Computed values

formula, system, theory, remark, formation energy with the electron reservoir at the electrode Fermi level and O2 and N2 molecules as the atomic reservoirs [eV]
O replacing N in the TiN(111) / a-HfO2 / TiN(111) stack with 5.2 O atoms per nm² in excess, "3.6 Å inside the electrode from interface 1, at a site bonded to 6 Ti, 8.6×10¹³ per cm²", PBEsol, one site in one model; not checked against measurements, -1.73